Calculated properties

Holes in Ba2TiSnO6 in Fm-3m was studied in HSE06 + SOC, where its Seebeck coefficient S at T = 300 K and doping concentration 1e+18 cm⁻³ equals 733 uV/K, its Seebeck coefficient S at T = 300 K and doping concentration 1e+19 cm⁻³ equals 534 uV/K, its Seebeck coefficient S at T = 300 K and doping concentration 1e+20 cm⁻³ equals 338 uV/K and its Seebeck coefficient S at T = 300 K and doping concentration 1e+21 cm⁻³ equals 152 uV/K. Within HSE06 + SOC, hole carriers in Ca3UO6 in R-3 is found to have a Seebeck coefficient S at T = 300 K and doping concentration 1e+18 cm⁻³ of 629 uV/K, a Seebeck coefficient S at T = 300 K and doping concentration 1e+19 cm⁻³ of 432 uV/K, a Seebeck coefficient S at T = 300 K and doping concentration 1e+20 cm⁻³ of 240 uV/K and a Seebeck coefficient S at T = 300 K and doping concentration 1e+21 cm⁻³ of 91 uV/K. Within r2SCAN + SOC, holes in Sr2GeO4 in P21/c (remark: The holes are so heavy that they may hop rather than move in bands, which the calculation assumes) is found to have a Seebeck coefficient S at T = 300 K and doping concentration 1e+18 cm⁻³ of 783 uV/K, a Seebeck coefficient S at T = 300 K and doping concentration 1e+19 cm⁻³ of 585 uV/K, a Seebeck coefficient S at T = 300 K and doping concentration 1e+20 cm⁻³ of 386 uV/K and a Seebeck coefficient S at T = 300 K and doping concentration 1e+21 cm⁻³ of 180 uV/K. Holes in Rb2BaMo2O8 in R-3m was studied in HSE06 + SOC (remark: The holes are so heavy that they may hop rather than move in bands, which the calculation assumes), where its Seebeck coefficient S at T = 300 K and doping concentration 1e+18 cm⁻³ equals 731 uV/K, its Seebeck coefficient S at T = 300 K and doping concentration 1e+19 cm⁻³ equals 533 uV/K, its Seebeck coefficient S at T = 300 K and doping concentration 1e+20 cm⁻³ equals 337 uV/K and its Seebeck coefficient S at T = 300 K and doping concentration 1e+21 cm⁻³ equals 165 uV/K. Within r2SCAN + SOC, hole carriers in Ba3Si4 in P42/mnm (remark: The undoped crystal's own electrons and holes change the coefficient by 10 μV/K or more up to 10¹⁹ per cm³ at 300 K, up to 10²⁰ at 600 K and up to 10²¹ at 900 K, and the second set's often at heavier doping and lower temperature too. Those values, of which some even have their sign reversed, hang on the gap, and on giving electrons and holes the same relaxation time. r2SCAN usually makes a gap too narrow. HSE06 gives these bands a gap of 0.33 eV) is found to have a Seebeck coefficient S at T = 300 K and doping concentration 1e+18 cm⁻³ of -45 uV/K, a Seebeck coefficient S at T = 300 K and doping concentration 1e+19 cm⁻³ of 143 uV/K, a Seebeck coefficient S at T = 300 K and doping concentration 1e+20 cm⁻³ of 220 uV/K and a Seebeck coefficient S at T = 300 K and doping concentration 1e+21 cm⁻³ of 73 uV/K. Holes in TiAs2O7 in C2/c was studied in HSE06 + SOC, where its Seebeck coefficient S at T = 300 K and doping concentration 1e+18 cm⁻³ equals 679 uV/K, its Seebeck coefficient S at T = 300 K and doping concentration 1e+19 cm⁻³ equals 481 uV/K, its Seebeck coefficient S at T = 300 K and doping concentration 1e+20 cm⁻³ equals 285 uV/K and its Seebeck coefficient S at T = 300 K and doping concentration 1e+21 cm⁻³ equals 112 uV/K. Within r2SCAN + SOC, hole carriers in In8As7P in F-43m (remark: The undoped crystal's own electrons and holes change the coefficient by 10 μV/K or more up to 10¹⁸ per cm³ at 300 K, up to 10¹⁹ at 600 K and up to 10¹⁹ at 900 K, and the second set's often at heavier doping and lower temperature too. Those values, of which some even have their sign reversed, hang on the gap, and on giving electrons and holes the same relaxation time. r2SCAN usually makes a gap too narrow. HSE06 gives these bands a gap of 0.47 eV) is found to have a Seebeck coefficient S at T = 300 K and doping concentration 1e+18 cm⁻³ of 407 uV/K, a Seebeck coefficient S at T = 300 K and doping concentration 1e+19 cm⁻³ of 255 uV/K, a Seebeck coefficient S at T = 300 K and doping concentration 1e+20 cm⁻³ of 104 uV/K and a Seebeck coefficient S at T = 300 K and doping concentration 1e+21 cm⁻³ of 42 uV/K. Within r2SCAN + SOC, electrons in ZnInGaSe3S in P1 is found to have a Seebeck coefficient S at T = 300 K and doping concentration 1e+18 cm⁻³ of -280 uV/K, a Seebeck coefficient S at T = 300 K and doping concentration 1e+19 cm⁻³ of -111 uV/K and a Seebeck coefficient S at T = 300 K and doping concentration 1e+20 cm⁻³ of -30 uV/K.